Simulation summary

1. Ti8CN3 [Cmmm], sulfur dopant on a nitrogen site (SN) (site 2 of 2), sublattice concentration 1/6: PBEsol substitutional energy 2.14 eV
2. cobalt disilicide (CoSi2) [R-3m], gold dopant on a cobalt site (AuCo), -1% biaxial strain in the (111) plane, 1/8 doping: PET-OMat-S (machine-learned potential) substitutional energy 1.93 eV
3. kesterite-type copper zinc tin selenide, aluminum dopant on a tin site (AlSn), sublattice concentration 1/4: PBEsol substitutional energy -1.07 eV
4. ordered Mg0.25Cd0.75Te [R3m], indium dopant on a cadmium site (InCd) (site 2 of 3), sublattice concentration 1/12: PW91 (remark: doubtful: it includes the strain energy of another functional's geometry) substitutional energy 0.85 eV
5. cubic SrTiO3 [Pm-3m], Ni substituting for Ti, 1 in 8: PBEsol (remark: doubtful: it includes the strain energy of another functional's geometry) substitutional energy 8.37 eV
6. Ca2Au2Pb [P4/mbm], cadmium dopant on a lead site (CdPb), sublattice concentration 1/6: LDA substitutional energy 0.21 eV
7. ordered KCl0.75Br0.25 [R-3m], calcium dopant on a potassium site (CaK) (next to 6 Cl), +1% equibiaxial strain in (0001) ∥ cubic {111}, replacing 1 in every 16: r²SCAN+SOC (remark: doubtful: it includes the strain energy of another functional's geometry) substitutional energy 1.43 eV
8. Sn3ZnO4 [Pmm2], chlorine dopant on an oxygen site (ClO) (next to 2 Zn), sublattice concentration 1/16: LDA (remark: doubtful: it includes the strain energy of another functional's geometry) substitutional energy 2.09 eV
9. Hf3Ru2 [P-3], Co substituting for Ru (8-fold site), 1 in 12: r²SCAN substitutional energy -0.01 eV
10. 15R-carborundum, boron dopant on a carbon site (BC) (site 2 of 5), sublattice concentration 1/20: PBEsol (remark: doubtful: it includes the strain energy of another functional's geometry) substitutional energy 2.05 eV
11. cubic barium zirconium oxide, strontium dopant on a barium site (SrBa), sublattice concentration 1/8: PET-OMat-S (machine-learned potential) substitutional energy 0.13 eV
12. ordered ZnS0.5Se0.5 [P-4m2], indium dopant on a zinc site (InZn) (next to 4 S), sublattice concentration 1/16: PET-OMAD-S (machine-learned potential) substitutional energy 1.10 eV
13. Ga2AlPAs2 [P3m1], tin dopant on an arsenic site (SnAs) (next to 4 Ga), sublattice concentration 1/8: PET-OMat-S (machine-learned potential) substitutional energy 1.53 eV
14. hcp rhenium [P6_3/mmc], iron at a substitutional site (FeRe), sublattice concentration 1/36: PBEsol substitutional energy 0.12 eV
15. ordered Cd0.4Zn0.6S0.6Te0.4 [R3m], chlorine dopant on a tellurium site (ClTe) (site 2 of 2), sublattice concentration 1/8: PBEsol (remark: doubtful) substitutional energy 0.28 eV
16. ordered Mg0.5Zn0.5O [P3m1], copper dopant on a zinc site (CuZn), sublattice concentration 1/9: MACE-MPA-0 (machine-learned potential) substitutional energy 2.16 eV
17. K2NbSbO6 [Fm-3m], hafnium dopant on a niobium site (HfNb), sublattice concentration 1/4: PBEsol (remark: doubtful: it includes the strain energy of another functional's geometry) substitutional energy 0.02 eV
18. indium mononitride (InN) [F-43m], silicon dopant on a nitrogen site (SiN), sublattice concentration 1/16: LAK (remark: doubtful: it includes the strain energy of another functional's geometry) substitutional energy 3.58 eV
19. ordered Zr0.75Ti0.25N [P4/mmm], phosphorus dopant on a nitrogen site (PN) (next to 1 Ti and 5 Zr), sublattice concentration 1/16: LDA (remark: doubtful: it includes the strain energy of another functional's geometry) substitutional energy 4.35 eV
20. IrCuAl4 [I422], Ni substituting for Ir, 1 in 4: PET-OMat-S (machine-learned potential) substitutional energy 0.76 eV
21. ZnAlGaSe4 [I-4], germanium dopant on a gallium site (GeGa), sublattice concentration 1/5: r²SCAN substitutional energy 2.04 eV
22. ordered Sn1.5Ge1.5N4 [P-6], carbon dopant on a nitrogen site (CN) (next to 3 Sn), sublattice concentration 1/16: MACE-MPA-0 (machine-learned potential) substitutional energy 1.97 eV
23. LiSrTiH6 [F-43m], platinum dopant on a titanium site (PtTi), sublattice concentration 1/4: PBE (remark: doubtful: it includes the strain energy of another functional's geometry) substitutional energy -2.39 eV
24. WTi3C4 [R-3m], hafnium dopant on a titanium site (HfTi) (site 2 of 2), sublattice concentration 1/12: PET-OMAD-S (machine-learned potential) substitutional energy 0.17 eV
25. Ba2ZrTaO6 [Fm-3m], scandium dopant on a zirconium site (ScZr), sublattice concentration 1/4: PBE (remark: doubtful: it includes the strain energy of another functional's geometry) substitutional energy -1.21 eV
26. Ge7C [P-43m], nitrogen dopant on a carbon site (NC), sublattice concentration 1/4: PBE substitutional energy -0.14 eV
27. LaTaN2O [Fmmm], Se substituting for N (6-fold site), 1 in 12: r²SCAN (remark: doubtful: it includes the strain energy of another functional's geometry) substitutional energy 2.65 eV
28. ScAl3N4 [Pmm2], Sn substituting for Al (site 2 of 2), 1 in 12: PET-OMat-S (machine-learned potential) substitutional energy 3.37 eV
29. AuSb2 [Pa-3], As substituting for Sb, 1 in 16: PBE substitutional energy 0.20 eV
30. ordered Ga0.5Al0.5N [P3m1], zinc dopant on a gallium site (ZnGa) (site 2 of 2), sublattice concentration 1/8: PBE+rVV10L (remark: doubtful: it includes the strain energy of another functional's geometry) substitutional energy 2.35 eV
31. Ruddlesden–Popper Sr3Ti2O7, lanthanum dopant on a strontium site (LaSr) (12-fold site), sublattice concentration 1/6: LDA (remark: doubtful: it includes the strain energy of another functional's geometry) substitutional energy -0.71 eV
32. ordered Ge0.125Si0.875 [R3], antimony dopant on a germanium site (SbGe), sublattice concentration 1/4: rSCAN (remark: doubtful: it includes the strain energy of another functional's geometry) substitutional energy 0.61 eV